Relaxed structures from a DFT study of interstitial H near the interface of h-BN on monolayer WSe2

They can include metastable forms and reference structures, such as a clean host or a free molecule. Learned potentials proposed many of the starting structures, and made any amorphous part.

A periodic cell (B84HN84Se32W16, charge -1), relaxed in r2SCAN+rVV10:
217
Lattice="13.1978 0 0 0 11.4296 0 0 0 16.7688" pbc="T T T"
H 1.726 5.095 0.456
Se 2.915 4.423 1.432
Se 1.381 1.498 1.589
Se 4.672 1.547 1.622
Se 7.964 1.51 1.614
Se 11.266 1.511 1.593
Se 6.289 4.342 1.619
Se 9.611 4.359 1.597
Se 12.915 4.367 1.573
Se 1.365 7.224 1.571
Se 4.682 7.219 1.59
Se 7.963 7.213 1.602
Se 11.26 7.225 1.585
Se 3.028 10.085 1.595
Se 6.321 10.083 1.599
Se 9.626 10.081 1.591
Se 12.926 10.078 1.588
W 1.396 3.438 3.215
W 3.009 6.233 3.214
W 12.92 6.269 3.237
W 6.318 0.549 3.276
W 3.038 0.557 3.266
W 9.626 0.551 3.263
W 12.918 0.556 3.252
W 4.687 3.407 3.349
W 7.973 3.416 3.277
W 11.268 3.412 3.264
W 6.322 6.248 3.268
W 9.622 6.266 3.259
W 1.375 9.129 3.259
W 4.67 9.124 3.256
W 7.978 9.126 3.258
W 11.277 9.127 3.253
Se 1.374 1.519 4.907
Se 7.976 1.502 4.931
Se 11.277 1.506 4.924
Se 3.006 4.37 4.928
Se 9.63 4.366 4.932
Se 12.942 4.363 4.903
Se 1.38 7.206 4.901
Se 4.658 7.21 4.91
Se 7.969 7.22 4.921
Se 11.278 7.221 4.915
Se 3.025 10.075 4.923
Se 6.323 10.062 4.926
Se 9.631 10.074 4.923
Se 12.926 10.081 4.918
Se 4.675 1.483 4.96
Se 6.347 4.369 4.965
B 2.59 0.097 8.378
B 9.189 0.097 8.383
N 4.004 0.369 8.373
N 10.603 0.369 8.367
B 0.235 0.914 8.373
B 6.833 0.914 8.387
N 1.649 1.185 8.391
N 8.248 1.185 8.405
B 4.476 1.73 8.366
B 11.075 1.73 8.36
N 5.891 2.003 8.377
N 12.49 2.002 8.362
B 2.12 2.546 8.364
B 8.718 2.546 8.376
N 3.534 2.818 8.363
N 10.132 2.818 8.365
B 6.361 3.363 8.372
B 12.961 3.363 8.357
N 1.177 3.635 8.354
N 7.776 3.635 8.367
B 4.004 4.18 8.373
B 10.603 4.18 8.37
N 5.418 4.451 8.386
N 12.017 4.451 8.373
B 1.649 4.996 8.357
B 8.247 4.996 8.368
N 3.062 5.269 8.379
N 9.661 5.269 8.381
B 5.89 5.812 8.383
B 12.489 5.812 8.372
N 0.705 6.083 8.36
N 7.304 6.084 8.372
B 3.534 6.628 8.376
B 10.133 6.629 8.378
N 4.948 6.9 8.395
N 11.547 6.9 8.39
B 1.177 7.444 8.352
B 7.776 7.444 8.364
N 2.591 7.717 8.361
N 9.19 7.717 8.368
B 5.419 8.26 8.368
B 12.018 8.26 8.362
N 0.234 8.533 8.354
N 6.833 8.533 8.366
B 3.062 9.078 8.359
B 9.661 9.078 8.363
N 4.477 9.35 8.357
N 11.075 9.35 8.354
B 0.705 9.894 8.364
B 7.304 9.894 8.374
N 2.118 10.166 8.376
N 8.717 10.166 8.382
B 4.948 10.711 8.365
B 11.547 10.711 8.359
N 6.362 10.984 8.384
N 12.96 10.984 8.373
N 2.589 0.102 11.629
N 9.188 0.102 11.641
B 4.003 0.374 11.633
B 10.602 0.374 11.636
N 0.232 0.918 11.627
N 6.831 0.918 11.642
B 1.646 1.19 11.626
B 8.245 1.19 11.642
N 4.474 1.734 11.633
N 11.073 1.734 11.633
B 5.888 2.007 11.638
B 12.487 2.007 11.627
N 2.117 2.551 11.623
N 8.716 2.551 11.64
B 3.531 2.823 11.627
B 10.13 2.823 11.635
N 6.359 3.367 11.637
N 12.958 3.367 11.622
B 1.175 3.64 11.62
B 7.773 3.639 11.639
N 4.003 4.184 11.625
N 10.601 4.184 11.631
B 5.417 4.456 11.632
B 12.016 4.456 11.624
N 1.646 5 11.615
N 8.245 5 11.638
B 3.06 5.272 11.622
B 9.659 5.272 11.634
N 5.888 5.816 11.633
N 12.487 5.816 11.62
B 0.703 6.088 11.619
B 7.302 6.088 11.637
N 3.531 6.633 11.623
N 10.13 6.633 11.632
B 4.945 6.905 11.631
B 11.544 6.905 11.626
N 1.175 7.449 11.619
N 7.773 7.449 11.639
B 2.589 7.721 11.623
B 9.188 7.721 11.637
N 5.417 8.266 11.635
N 12.016 8.266 11.626
B 0.232 8.538 11.624
B 6.831 8.538 11.639
N 3.06 9.082 11.627
N 9.659 9.082 11.637
B 4.474 9.354 11.633
B 11.073 9.354 11.633
N 0.703 9.899 11.626
N 7.302 9.898 11.642
B 2.118 10.171 11.628
B 8.716 10.171 11.641
N 4.946 10.715 11.637
N 11.544 10.715 11.633
B 6.359 10.987 11.641
B 12.959 10.987 11.629
N 3.065 5.271 14.841
N 0.704 6.088 14.836
B 2.591 0.099 14.886
B 9.19 0.1 14.903
N 4.005 0.371 14.905
N 10.604 0.371 14.91
B 0.235 0.917 14.88
B 6.834 0.917 14.904
N 1.649 1.187 14.858
N 8.248 1.188 14.89
B 4.476 1.732 14.905
B 11.076 1.732 14.909
N 5.891 2.005 14.907
N 12.49 2.005 14.89
B 2.119 2.548 14.87
B 8.719 2.548 14.913
N 3.534 2.82 14.88
N 10.133 2.821 14.911
B 6.362 3.366 14.908
B 12.962 3.366 14.877
N 1.177 3.636 14.863
N 7.777 3.637 14.921
B 4.005 4.182 14.87
B 10.605 4.182 14.895
N 5.42 4.454 14.877
N 12.018 4.454 14.867
B 1.648 5 14.875
B 8.248 4.998 14.915
N 9.662 5.271 14.894
B 5.891 5.814 14.886
B 12.49 5.815 14.853
N 7.305 6.086 14.909
B 3.535 6.63 14.862
B 10.134 6.631 14.889
N 4.949 6.902 14.864
N 11.547 6.903 14.857
B 1.177 7.446 14.87
B 7.776 7.447 14.918
N 2.592 7.719 14.879
N 9.191 7.72 14.91
B 5.419 8.262 14.905
B 12.018 8.263 14.888
N 0.234 8.536 14.885
N 6.833 8.536 14.918
B 3.062 9.079 14.901
B 9.661 9.08 14.914
N 4.477 9.351 14.916
N 11.076 9.352 14.913
B 0.705 9.897 14.89
B 7.304 9.897 14.913
N 2.119 10.168 14.886
N 8.718 10.169 14.903
B 4.948 10.713 14.917
B 11.547 10.713 14.909
N 6.362 10.986 14.905
N 12.961 10.986 14.887

A periodic cell (B84HN84Se32W16, net moment 1 μB), relaxed in r2SCAN+rVV10:
217
Lattice="13.1978 0 0 0 11.4296 0 0 0 16.7688" pbc="T T T"
H 4.116 4.472 0.462
Se 3.057 3.865 1.466
Se 1.328 0.978 1.603
Se 4.636 0.959 1.573
Se 7.941 0.962 1.585
Se 11.237 0.968 1.6
Se 6.311 3.822 1.58
Se 9.592 3.821 1.589
Se 12.896 3.808 1.605
Se 1.326 6.688 1.573
Se 4.645 6.698 1.576
Se 7.943 6.684 1.58
Se 11.236 6.671 1.59
Se 2.985 9.546 1.584
Se 6.289 9.543 1.581
Se 9.588 9.537 1.587
Se 12.88 9.544 1.586
W 2.986 0.022 3.249
W 6.286 0.016 3.245
W 4.636 2.878 3.22
W 2.99 5.727 3.217
W 6.29 5.731 3.24
W 1.336 8.587 3.246
W 4.639 8.592 3.248
W 7.936 8.587 3.249
W 9.585 0.01 3.256
W 12.883 0.006 3.264
W 1.298 2.846 3.316
W 7.943 2.867 3.254
W 11.231 2.874 3.266
W 9.582 5.724 3.253
W 12.894 5.72 3.252
W 11.235 8.582 3.251
Se 1.33 0.938 4.948
Se 4.637 0.979 4.903
Se 7.93 0.961 4.918
Se 11.231 0.963 4.926
Se 2.988 3.828 4.89
Se 6.277 3.821 4.902
Se 9.575 3.826 4.926
Se 12.865 3.829 4.949
Se 1.349 6.678 4.903
Se 4.628 6.674 4.9
Se 7.932 6.682 4.914
Se 11.236 6.674 4.913
Se 2.988 9.54 4.91
Se 6.284 9.543 4.913
Se 9.585 9.532 4.917
Se 12.882 9.527 4.92
N 5.899 2.163 8.343
B 6.37 3.524 8.345
N 1.186 3.796 8.35
N 7.785 3.795 8.348
B 4.013 4.34 8.344
B 1.656 5.156 8.349
N 3.071 5.429 8.336
N 9.67 5.429 8.348
B 3.543 6.789 8.349
N 2.599 7.878 8.344
B 3.071 9.239 8.347
N 4.485 9.51 8.344
B 4.956 10.871 8.347
N 6.37 11.143 8.34
B 2.599 0.258 8.371
B 9.198 0.258 8.377
N 4.013 0.529 8.365
N 10.612 0.529 8.38
B 0.243 1.075 8.364
B 6.842 1.075 8.354
N 1.657 1.347 8.384
N 8.256 1.347 8.382
B 4.485 1.89 8.354
B 11.084 1.89 8.37
N 12.498 2.163 8.358
B 2.128 2.707 8.363
B 8.727 2.707 8.367
N 3.543 2.978 8.354
N 10.142 2.978 8.368
B 12.969 3.524 8.358
B 10.612 4.34 8.36
N 5.427 4.612 8.35
N 12.026 4.612 8.367
B 8.255 5.156 8.352
B 5.898 5.973 8.365
B 12.497 5.973 8.376
N 0.713 6.244 8.369
N 7.312 6.244 8.367
B 10.142 6.789 8.361
N 4.956 7.062 8.371
N 11.555 7.062 8.385
B 1.185 7.605 8.359
B 7.784 7.605 8.36
N 9.199 7.878 8.352
B 5.428 8.421 8.358
B 12.027 8.421 8.369
N 0.243 8.693 8.365
N 6.842 8.693 8.358
B 9.669 9.238 8.356
N 11.084 9.51 8.356
B 0.714 10.054 8.357
B 7.313 10.054 8.352
N 2.127 10.327 8.358
N 8.726 10.327 8.361
B 11.555 10.871 8.361
N 12.969 11.143 8.351
N 2.598 0.261 11.622
N 9.197 0.261 11.631
B 4.012 0.533 11.618
B 10.611 0.533 11.632
N 0.241 1.077 11.628
N 6.84 1.077 11.621
B 1.655 1.349 11.622
B 8.254 1.349 11.625
N 4.483 1.894 11.614
N 11.082 1.894 11.632
B 5.897 2.166 11.615
B 12.496 2.166 11.629
N 2.127 2.71 11.617
N 8.725 2.71 11.625
B 3.541 2.982 11.612
B 10.139 2.982 11.629
N 6.369 3.527 11.613
N 12.967 3.527 11.625
B 1.184 3.799 11.619
B 7.783 3.799 11.619
N 4.012 4.343 11.608
N 10.611 4.343 11.629
B 5.426 4.615 11.61
B 12.025 4.615 11.627
N 1.655 5.159 11.615
N 8.254 5.159 11.621
B 3.069 5.432 11.611
B 9.668 5.432 11.626
N 5.897 5.976 11.611
N 12.496 5.976 11.626
B 0.712 6.248 11.621
B 7.311 6.248 11.618
N 3.541 6.792 11.612
N 10.139 6.792 11.629
B 4.955 7.065 11.612
B 11.554 7.064 11.629
N 1.184 7.609 11.622
N 7.783 7.609 11.623
B 2.598 7.881 11.617
B 9.197 7.881 11.628
N 5.426 8.425 11.617
N 12.025 8.425 11.631
B 0.241 8.697 11.627
B 6.84 8.697 11.621
N 3.069 9.241 11.62
N 9.668 9.241 11.631
B 4.483 9.514 11.618
B 11.082 9.514 11.632
N 0.712 10.058 11.628
N 7.311 10.058 11.625
B 2.127 10.33 11.623
B 8.726 10.33 11.629
N 4.955 10.874 11.62
N 11.554 10.874 11.634
B 6.369 11.146 11.621
B 12.967 11.146 11.631
B 4.016 4.34 14.841
N 5.431 4.612 14.835
B 5.902 5.974 14.846
N 4.959 7.062 14.847
B 2.601 0.258 14.876
B 9.2 0.258 14.89
N 4.015 0.529 14.872
N 10.614 0.529 14.896
B 0.245 1.074 14.901
B 6.845 1.074 14.889
N 1.659 1.347 14.868
N 8.258 1.347 14.875
B 4.487 1.889 14.866
B 11.086 1.89 14.902
N 5.901 2.163 14.881
N 12.5 2.163 14.91
B 2.13 2.706 14.865
B 8.73 2.707 14.887
N 3.545 2.979 14.852
N 10.144 2.978 14.898
B 6.373 3.523 14.867
B 12.971 3.523 14.899
N 1.188 3.796 14.881
N 7.787 3.795 14.888
B 10.614 4.339 14.905
N 12.028 4.612 14.898
B 1.657 5.157 14.868
B 8.258 5.156 14.891
N 3.072 5.429 14.855
N 9.672 5.429 14.912
B 12.499 5.973 14.88
N 0.715 6.244 14.868
N 7.315 6.244 14.868
B 3.545 6.79 14.862
B 10.144 6.789 14.902
N 11.557 7.062 14.88
B 1.187 7.605 14.882
B 7.787 7.605 14.89
N 2.602 7.878 14.887
N 9.201 7.878 14.91
B 5.43 8.422 14.879
B 12.029 8.421 14.896
N 0.245 8.693 14.895
N 6.844 8.693 14.89
B 3.073 9.239 14.895
B 9.672 9.238 14.912
N 4.487 9.51 14.898
N 11.086 9.51 14.915
B 0.716 10.054 14.905
B 7.315 10.054 14.903
N 2.13 10.327 14.895
N 8.729 10.327 14.904
B 4.958 10.871 14.895
B 11.557 10.871 14.913
N 6.372 11.144 14.908
N 12.971 11.143 14.919

A periodic cell (B84HN84Se32W16, charge +1), relaxed in r2SCAN+rVV10:
217
Lattice="13.1978 0 0 0 11.4296 0 0 0 16.7688" pbc="T T T"
H 1.589 3.346 1.431
Se 13.17 4.268 1.526
Se 1.747 1.248 1.552
Se 5.054 1.333 1.565
Se 8.341 1.341 1.578
Se 11.626 1.329 1.56
Se 3.481 4.247 1.552
Se 6.709 4.203 1.573
Se 9.967 4.203 1.571
Se 1.746 7.067 1.558
Se 5.062 7.072 1.572
Se 8.34 7.059 1.579
Se 11.622 7.077 1.57
Se 0.084 9.899 1.568
Se 3.404 9.899 1.569
Se 6.699 9.915 1.579
Se 9.984 9.914 1.577
W 0.083 0.379 3.228
W 3.405 0.378 3.231
W 6.693 0.389 3.244
W 9.991 0.388 3.242
W 5.058 3.241 3.233
W 8.342 3.244 3.246
W 11.626 3.239 3.226
W 1.739 3.252 3.185
W 0.09 6.121 3.224
W 3.401 6.121 3.229
W 6.696 6.104 3.246
W 9.989 6.105 3.244
W 1.744 8.959 3.235
W 5.049 8.965 3.245
W 8.343 8.961 3.249
W 11.637 8.966 3.243
Se 1.742 1.349 4.871
Se 5.037 1.341 4.906
Se 8.343 1.34 4.913
Se 11.643 1.341 4.901
Se 0.093 4.2 4.871
Se 3.388 4.2 4.873
Se 6.692 4.197 4.912
Se 9.994 4.197 4.908
Se 1.742 7.052 4.898
Se 5.044 7.059 4.909
Se 8.342 7.054 4.915
Se 11.644 7.058 4.906
Se 0.095 9.914 4.905
Se 3.391 9.913 4.907
Se 6.694 9.917 4.915
Se 9.991 9.917 4.914
B 2.482 0.15 8.344
N 3.896 0.422 8.328
N 10.495 0.422 8.333
B 4.368 1.783 8.338
B 10.967 1.783 8.341
N 5.782 2.056 8.347
N 12.381 2.056 8.342
B 2.011 2.599 8.345
N 3.425 2.871 8.331
N 10.024 2.871 8.34
B 6.253 3.416 8.346
B 12.852 3.416 8.338
N 1.069 3.687 8.331
N 7.668 3.687 8.345
B 3.896 4.232 8.336
B 10.495 4.232 8.341
N 5.31 4.504 8.335
N 11.909 4.504 8.33
B 1.539 5.048 8.329
B 8.138 5.048 8.342
N 2.953 5.321 8.331
N 9.552 5.321 8.341
B 12.38 5.865 8.345
N 0.596 6.137 8.324
N 7.195 6.137 8.336
B 1.068 7.498 8.337
B 7.667 7.498 8.347
N 2.483 7.77 8.342
N 0.126 8.586 8.337
N 6.724 8.585 8.345
B 2.954 9.131 8.343
N 4.368 9.402 8.342
N 10.967 9.402 8.345
B 0.596 9.947 8.339
B 7.195 9.947 8.348
N 2.01 10.219 8.333
N 8.609 10.219 8.343
B 4.839 10.763 8.34
B 11.438 10.763 8.339
N 6.253 11.036 8.345
N 12.852 11.036 8.337
B 9.08 0.15 8.355
B 0.126 0.967 8.351
B 6.725 0.967 8.361
N 1.539 1.238 8.359
N 8.138 1.238 8.376
B 8.61 2.598 8.359
B 5.781 5.865 8.351
B 3.425 6.682 8.354
B 10.024 6.682 8.36
N 4.839 6.953 8.371
N 11.438 6.953 8.37
N 9.082 7.77 8.352
B 5.311 8.313 8.358
B 11.909 8.313 8.356
B 9.553 9.131 8.351
N 2.479 0.154 11.616
N 9.078 0.154 11.621
B 3.893 0.426 11.617
B 10.492 0.427 11.619
N 0.122 0.971 11.616
N 6.721 0.971 11.621
B 1.536 1.243 11.615
B 8.135 1.243 11.621
N 4.364 1.787 11.618
N 10.963 1.787 11.618
B 5.779 2.059 11.619
B 12.377 2.059 11.616
N 2.008 2.604 11.616
N 8.607 2.604 11.62
B 3.422 2.876 11.616
B 10.021 2.876 11.619
N 6.25 3.42 11.62
N 12.849 3.42 11.617
B 1.065 3.692 11.615
B 7.664 3.692 11.62
N 3.893 4.236 11.617
N 10.492 4.236 11.619
B 5.307 4.509 11.618
B 11.906 4.509 11.617
N 1.536 5.053 11.616
N 8.135 5.053 11.621
B 2.951 5.325 11.616
B 9.549 5.325 11.62
N 5.779 5.869 11.62
N 12.378 5.869 11.617
B 0.594 6.141 11.616
B 7.193 6.141 11.62
N 3.422 6.686 11.617
N 10.021 6.686 11.62
B 4.836 6.958 11.619
B 11.435 6.958 11.618
N 1.065 7.502 11.616
N 7.664 7.502 11.622
B 2.479 7.774 11.616
B 9.078 7.774 11.621
N 5.307 8.318 11.62
N 11.906 8.318 11.618
B 0.122 8.591 11.617
B 6.721 8.591 11.621
N 2.95 9.135 11.617
N 9.549 9.135 11.621
B 4.365 9.407 11.618
B 10.963 9.407 11.619
N 0.594 9.951 11.616
N 7.193 9.951 11.622
B 2.008 10.223 11.616
B 8.607 10.223 11.621
N 4.836 10.768 11.619
N 11.435 10.768 11.619
B 6.25 11.04 11.62
B 12.849 11.04 11.617
B 2.481 0.15 14.883
B 9.079 0.15 14.889
N 3.894 0.422 14.905
N 10.493 0.422 14.906
B 0.124 0.967 14.876
B 6.723 0.967 14.882
N 1.538 1.239 14.864
N 8.137 1.238 14.869
B 4.367 1.783 14.895
B 10.965 1.783 14.894
N 5.781 2.056 14.892
N 12.38 2.056 14.889
B 2.01 2.598 14.881
B 8.608 2.598 14.883
N 3.424 2.871 14.899
N 10.022 2.871 14.898
B 6.252 3.416 14.894
B 12.85 3.416 14.891
N 1.067 3.688 14.905
N 7.666 3.688 14.898
B 3.895 4.232 14.894
B 10.492 4.232 14.895
N 5.308 4.505 14.902
N 11.907 4.505 14.9
B 1.538 5.05 14.899
B 8.137 5.049 14.9
N 2.952 5.322 14.897
N 9.551 5.321 14.898
B 5.78 5.865 14.889
B 12.378 5.866 14.885
N 0.595 6.137 14.905
N 7.194 6.137 14.908
B 3.424 6.683 14.878
B 10.022 6.682 14.88
N 4.837 6.953 14.868
N 11.436 6.954 14.866
B 1.067 7.499 14.892
B 7.666 7.498 14.898
N 2.481 7.771 14.888
N 9.08 7.771 14.893
B 5.309 8.314 14.883
B 11.908 8.314 14.881
N 0.124 8.586 14.896
N 6.723 8.586 14.901
B 2.953 9.131 14.89
B 9.551 9.131 14.895
N 4.367 9.402 14.895
N 10.966 9.403 14.897
B 0.595 9.947 14.892
B 7.194 9.947 14.899
N 2.009 10.22 14.898
N 8.608 10.219 14.903
B 4.838 10.763 14.899
B 11.436 10.763 14.898
N 6.251 11.036 14.9
N 12.85 11.036 14.896

A periodic cell (B84HN84Se32W16, charge +1), relaxed in r2SCAN+rVV10:
217
Lattice="13.1978 0 0 0 11.4296 0 0 0 16.7688" pbc="T T T"
H 1.737 3.755 1.429
Se 0.145 4.665 1.52
Se 1.923 1.647 1.551
Se 5.23 1.727 1.565
Se 8.516 1.737 1.577
Se 11.802 1.722 1.559
Se 3.659 4.638 1.552
Se 6.885 4.598 1.572
Se 10.145 4.596 1.569
Se 1.922 7.46 1.556
Se 5.238 7.468 1.571
Se 8.515 7.452 1.578
Se 11.797 7.473 1.568
Se 0.264 10.293 1.566
Se 3.58 10.294 1.567
Se 6.878 10.308 1.578
Se 10.16 10.309 1.575
W 0.261 0.773 3.226
W 3.58 0.773 3.229
W 6.87 0.783 3.243
W 10.166 0.783 3.24
W 1.916 3.648 3.184
W 5.236 3.635 3.232
W 8.518 3.639 3.245
W 11.804 3.633 3.224
W 0.266 6.516 3.222
W 3.578 6.514 3.228
W 6.871 6.499 3.245
W 10.167 6.499 3.242
W 1.922 9.352 3.233
W 5.226 9.36 3.244
W 8.521 9.355 3.248
W 11.814 9.361 3.242
Se 1.918 1.745 4.87
Se 5.213 1.735 4.905
Se 8.519 1.736 4.912
Se 11.82 1.734 4.899
Se 0.269 4.596 4.87
Se 3.567 4.593 4.872
Se 6.868 4.592 4.912
Se 10.174 4.589 4.907
Se 1.918 7.446 4.896
Se 8.518 7.447 4.912
Se 5.22 7.456 4.908
Se 11.821 7.454 4.904
Se 0.274 10.307 4.902
Se 3.567 10.308 4.906
Se 6.873 10.31 4.914
Se 10.168 10.312 4.913
B 2.437 0.036 8.335
B 9.036 0.036 8.346
N 3.851 0.308 8.328
N 10.45 0.308 8.334
N 1.494 1.123 8.343
B 4.323 1.669 8.342
B 10.922 1.669 8.345
B 1.966 2.484 8.335
B 8.565 2.484 8.349
N 3.38 2.757 8.325
N 9.979 2.757 8.334
B 6.208 3.301 8.346
B 12.807 3.301 8.339
N 1.024 3.573 8.326
N 7.622 3.573 8.339
B 3.851 4.118 8.335
B 10.45 4.118 8.34
N 5.265 4.39 8.328
N 11.864 4.39 8.325
B 1.494 4.934 8.332
B 8.093 4.934 8.344
N 2.908 5.207 8.341
B 5.736 5.75 8.341
B 12.335 5.751 8.335
N 0.552 6.023 8.322
N 7.151 6.023 8.333
B 1.024 7.384 8.339
B 7.623 7.384 8.35
B 5.265 8.199 8.348
B 11.864 8.199 8.345
N 0.081 8.472 8.329
N 6.679 8.472 8.338
B 2.909 9.016 8.344
N 4.323 9.288 8.337
N 10.922 9.288 8.34
B 0.551 9.833 8.338
B 7.15 9.833 8.347
N 1.966 10.104 8.327
N 8.565 10.104 8.338
B 4.794 10.649 8.343
B 11.393 10.649 8.343
N 12.806 10.922 8.347
B 0.08 0.852 8.355
B 6.679 0.852 8.366
N 8.093 1.123 8.361
N 5.737 1.941 8.362
N 12.336 1.941 8.357
N 9.507 5.207 8.351
B 3.38 6.567 8.357
B 9.978 6.567 8.364
N 4.793 6.838 8.355
N 11.392 6.838 8.354
N 2.438 7.656 8.356
N 9.037 7.656 8.367
B 9.508 9.016 8.352
N 6.207 10.922 8.356
N 2.433 0.04 11.615
N 9.033 0.04 11.62
B 3.848 0.312 11.617
B 10.446 0.312 11.618
N 0.077 0.856 11.615
N 6.676 0.856 11.62
B 1.491 1.128 11.615
B 8.09 1.128 11.62
N 4.319 1.672 11.617
N 10.918 1.672 11.617
B 5.733 1.945 11.618
B 12.332 1.944 11.615
N 1.962 2.489 11.615
N 8.561 2.489 11.62
B 3.376 2.761 11.616
B 9.975 2.761 11.618
N 6.204 3.305 11.619
N 12.803 3.305 11.615
B 1.019 3.577 11.614
B 7.619 3.577 11.619
N 3.848 4.122 11.616
N 10.447 4.122 11.617
B 5.262 4.394 11.617
B 11.861 4.394 11.615
N 1.491 4.938 11.615
N 8.09 4.938 11.619
B 2.905 5.21 11.615
B 9.504 5.21 11.618
N 5.733 5.754 11.618
N 12.332 5.754 11.615
B 0.548 6.027 11.614
B 7.147 6.027 11.619
N 3.376 6.571 11.616
N 9.975 6.571 11.618
B 4.79 6.843 11.617
B 11.389 6.843 11.616
N 1.019 7.387 11.614
N 7.618 7.387 11.62
B 2.434 7.659 11.614
B 9.032 7.659 11.619
N 5.262 8.204 11.618
N 11.861 8.204 11.616
B 0.077 8.476 11.614
B 6.676 8.476 11.62
N 2.905 9.02 11.615
N 9.504 9.02 11.62
B 4.319 9.292 11.617
B 10.918 9.292 11.617
N 0.548 9.836 11.615
N 7.147 9.836 11.621
B 1.962 10.109 11.614
B 8.561 10.109 11.62
N 4.79 10.653 11.618
N 11.389 10.653 11.617
B 6.204 10.925 11.62
B 12.803 10.925 11.615
B 2.434 0.036 14.892
B 9.033 0.036 14.897
N 3.848 0.309 14.906
N 10.447 0.309 14.905
B 0.077 0.852 14.87
B 6.676 0.852 14.876
N 1.491 1.124 14.878
N 8.09 1.124 14.883
B 4.321 1.669 14.892
B 10.918 1.669 14.889
N 5.734 1.941 14.876
N 12.333 1.942 14.872
B 1.963 2.484 14.891
B 8.561 2.484 14.891
N 3.377 2.757 14.907
N 9.976 2.757 14.903
B 6.205 3.301 14.891
B 12.803 3.301 14.889
N 1.021 3.574 14.908
N 7.619 3.573 14.9
B 3.848 4.118 14.894
B 10.446 4.118 14.893
N 5.262 4.39 14.906
N 11.861 4.39 14.903
B 1.492 4.936 14.892
B 8.09 4.934 14.895
N 2.905 5.207 14.886
N 9.504 5.207 14.885
B 5.734 5.751 14.896
B 12.332 5.752 14.889
N 0.549 6.024 14.9
N 7.148 6.024 14.907
B 3.377 6.568 14.872
B 9.975 6.568 14.873
N 4.79 6.839 14.882
N 11.389 6.839 14.877
B 1.021 7.385 14.884
B 7.62 7.384 14.893
N 2.435 7.656 14.869
N 9.034 7.656 14.876
B 5.263 8.2 14.891
B 11.861 8.2 14.886
N 0.078 8.473 14.898
N 6.676 8.472 14.906
B 2.906 9.016 14.886
B 9.505 9.016 14.891
N 4.32 9.288 14.898
N 10.919 9.288 14.898
B 0.548 9.833 14.889
B 7.147 9.833 14.898
N 1.963 10.105 14.9
N 8.562 10.105 14.907
B 4.792 10.649 14.895
B 11.39 10.649 14.893
N 6.204 10.922 14.888
N 12.803 10.922 14.882
